{"compound": "ordered PtS0.5Te0.5", "space_group": "P21/m", "system": "(010) surface plane, 3.8 Å thick film", "method": "DFT (PBEsol)", "mean distance to the nearest neighbour [Å]": 2.282, "distance between the film's outermost nuclei [Å]": 1.788, "shortest distance between two atoms [Å]": 2.180}
{"compound": "zincblende AlAs", "system": "(110) surface plane, 10.0 Å thick film", "method": "PBE+D3", "remark": "doubtful: it includes the strain energy of another functional's geometry", "surface energy [J/m2]": 0.95}
{"compound": "NiCu", "space_group": "P-6m2", "method": "DFT (PBEsol)", "volume [Å³/atom]": 10.8}
{"compound": "HfOS", "space_group": "P213", "system": "(001) surface, 11.3 Å film", "method": "PBE0@PBE", "ionization potential [eV]": 6.20}